DFT results

When a cluster of 4 Ag atoms on a MoS2 monolayer (most favorable stacked or standing-up configuration) is calculated with r2SCAN+rVV10, the min. d(Ag–Ag), intracluster is 2.63 angstrom, the distance to the nearest surface S atom is 2.50 angstrom, the Bader net charge on the supported cluster (positive = electron-deficient) is 0.49 e, the Hirshfeld-partitioned net spin moment on the supported cluster is 0.0 Bohr magnetons and the E_adh (vs. isolated cluster at its as-adsorbed geometry, positive if bound) is 2.12 eV.
When an adsorbed Ag 3-mer on O-modified Ru(0001) (2×2 adlayer, θ = 1/4, hcp threefold sites) (lowest in energy among the flat-lying isomers) is calculated with r2SCAN+rVV10 (remark: the slab's magnetism may be an artefact), the min. d(Ag–Ag), intracluster is 2.77 angstrom, the distance to the nearest surface Ru atom is 2.77 angstrom, the Bader net charge on the supported cluster (positive = electron-deficient) is 0.33 e, the Hirshfeld-partitioned net spin moment on the supported cluster is 0.0 Bohr magnetons and the E_adh (vs. isolated cluster at its as-adsorbed geometry, positive if bound) is 5.59 eV.